Computed values

At the r2SCAN level, CoMnBaAs<sub>2</sub> (I-4m2, #119) shows a resistivity–mean free path product along the worst axis of 174 ×10⁻¹⁶ Ω m².
At the r2SCAN level, Mg16Al12Sb (Cm) shows a resistivity–mean free path product along the worst axis of 24.8 ×10⁻¹⁶ Ω m².
According to r2SCAN, GaPt<sub>2</sub>ScLa (I-4m2, #119) has a resistivity–mean free path product along the worst axis of 33.4 ×10⁻¹⁶ Ω m².
According to r2SCAN+rVV10, InZrSb (P4/nmm, #129) has a resistivity–mean free path product along the worst axis of 28.1 ×10⁻¹⁶ Ω m².
At the r2SCAN level, AlGa<sub>4</sub>Pt<sub>3</sub>Sr<sub>2</sub> (P-4m2, #115) shows a resistivity–mean free path product along the worst axis of 36.3 ×10⁻¹⁶ Ω m².
At the r2SCAN level, FeCrV<sub>2</sub> (P4/mmm, #123) shows a resistivity–mean free path product along the worst axis of 13.7 ×10⁻¹⁶ Ω m² and a transport spin polarisation of -1 %.
According to r2SCAN, FeMnGe (Pnma, #62) has a resistivity–mean free path product along the worst axis of 15.9 ×10⁻¹⁶ Ω m² and a transport spin polarisation of 60 %.
According to r2SCAN+rVV10, HfY<sub>3</sub>Sb<sub>5</sub> (P6<sub>3</sub>/mcm, #193) has a resistivity–mean free path product along the worst axis of 50.7 ×10⁻¹⁶ Ω m².
According to r2SCAN+rVV10, Ag2TiV2Te6 (C2/m) has a resistivity–mean free path product along the worst axis of 171 ×10⁻¹⁶ Ω m² and a transport spin polarisation of -61 %.
According to r2SCAN, AlIr<sub>3</sub>Ti<sub>2</sub> (Cmmm, #65) has a resistivity–mean free path product along the worst axis of 22.0 ×10⁻¹⁶ Ω m².
According to r2SCAN, Al<sub>5</sub>Ta (P6<sub>3</sub>22, #182) has a resistivity–mean free path product along the worst axis of 18.2 ×10⁻¹⁶ Ω m².
According to r2SCAN, YMgZn11 (C2/m) has a resistivity–mean free path product along the worst axis of 21.3 ×10⁻¹⁶ Ω m².